Ni3V2O8 [Cmce], Cu substituting for Ni (site 2 of 2), 1 in 6 / r²SCAN (remark: doubtful: two programs disagree under PBEsol) / total spin moment per cell: 11 μ_B